Computed values

Hf<sub>4</sub>Mn in I4/m, substitutional Ti on the Hf site (TiHf), 1 out of 20 by DFT-PBEsol => electronic density of states near the Fermi level (within about 0.4 eV) 1.015 states/eV per atom
Mg2SnGeN4 in Pc, Cu substituting for Mg (site 1 of 2), 25% Cu by DFT-PBEsol => total spin moment m<sub>s</sub> of the cell 1 μB, largest atomic spin magnetic moment 0.465 μB